According to r2SCAN, a 2D sheet of Sn2S3Te (constrained to the W2S3Te lattice) (remark: doubtful: the cells may differ in a second way, such as a distortion that only some of them made, so their differences needn't come from the stated change) has a work function of 4.6 eV. According to r2SCAN, W2Ta2GeSi7 (space group Pm) has a theoretical band-gap energy of 0.0 eV. According to PBE, TiHf3O8 (space group Immm, no. 71) (+0.75% (001) biaxial strain) has an orientationally averaged effective hole mass (harmonic average) of 1.954 m_0. According to MACE-MPA-0+D3(BJ) (machine-learned potential), Ce2SnO6 (space group P-3m1) has a V/N of 13 A^3/atom. In the lab, SnCo2Ti (Fm-3m) shows a saturation moment per atom of 0.482 μB (at 4.2 or 5 K). At the LDA level, Heusler SnCo2Ti (space group Fm-3m, no. 225) shows a magnetic moment of 0.4 μB per atom. At the r2SCAN level, a 2D sheet of Sb4Se3Te3 (isotropic in-plane strain of +3%) shows an effective mass of electrons of 0.13 m_0. According to PBEsol, Pt2Pd (space group P63/mmc, no. 194) (constrained to the PdNi2 lattice) has a density of states N(E) averaged over approximately E_F ± 0.2 eV of 1.376 states/eV per atom. At the PBE level, a sheet of MgPbO2 shows a lattice constant a of 3.994 angstrom, an average nearest-neighbour interatomic distance of 2.104 angstrom and a separation of the outermost nuclei along the surface normal of 1.559 angstrom.